First-principles data

WC predicts that InFe2Hf in P4/mmm has a D(E) averaged from about 0.2 eV below to about 0.2 eV above EF of 1.020 states/eV per atom, a Fermi-surface average of vF of 1.723 10⁵ m/s, a spin polarization near the Fermi level of -75.52 % and a maximum local spin moment of 0.681 Bohr magnetons.
PBEsol gives MgMnF6 in Fm-3m (spins 90° spiral) a net spin moment of 0.00 μB per atom.
MACE-MPA-0 (machine-learned potential) gives Ga4InAs5 in Cm a volume per atom of 24.8 Å3/atom.
PBEsol predicts that SrNi2In2 in C2/m has a volume per atom of 20.7 Å3/atom.
r2SCAN predicts that Pt2YGe2 in P4/nmm (pressurized to 6 GPa) (remark: doubtful: the cell's symmetry or starting geometry may have kept it from a lower structure) has a lowest q = 0 optical phonon frequency ν_opt (minus sign if imaginary) of 54.20 cm-1.
r2SCAN predicts that alpha-Ta2C (+3% biaxial strain in (11-20), no Poisson relaxation) has a nearest-neighbor distance averaged over all atoms of 2.213 Å, a shortest Ta–neighbor distance in the first coordination shell of 2.213 Å and a longest Ta bond length in the first coordination shell of 2.249 Å.
r²SCAN+D3(BJ) gives C7H5F2NO in P21 (pressurized to 2 GPa) (remark: without LO-TO splitting) a top zone-centre optical mode of 3312 cm-1.
HSE06 predicts that Li2BaGeO4 in I-42m has a volume per atom of 12.9 Å3/atom.
SevenNet-0+D3(BJ) (machine-learned potential) gives WMnAg2O6 in R3 a GH of 14.53 GPa, an E_Hill of 41.47 GPa, an elastic stiffness c11 of 157.6 GPa, an elastic stiffness c12 of 92.14 GPa, an elastic stiffness c13 of 69.86 GPa and an elastic stiffness c33 of 105.3 GPa.
r2SCAN gives TaTi5Sb2 in P-4m2 (uniaxial [001] strain of -2%) a ΔE vs. the undeformed cell of 4.190 meV per atom and a tension-positive uniaxial stress of -3.925 GPa.
LDA gives InNi2AuSb in P3m1 a D(E) averaged from about 0.2 eV below to about 0.2 eV above EF of 0.396 states/eV per atom.
PBEsol gives TiNbCSi in R3m a calculated energy band gap of 0.00 eV.
HSE06 predicts that CrPbF6 in R-3m (at the lattice parameters of PbRhF6) has a net spin moment of 0.25 μB per atom.
PET-MAD-S 1.6 (machine-learned potential) predicts that Sn2MoZrS8 in C2/m (+2.4% strain along the [100] axis, no transverse cell relaxation) has a ΔE vs. the undeformed cell of 3.710 meV per atom and a tension-positive uniaxial stress of 2.104 GPa.
r2SCAN predicts that VCs2F2I4 in I4/mmm has a formation energy of -1.94 eV per atom.
LDA gives GaCo4Pt4 in I4/mmm a net spin moment of 0.82 μB per atom.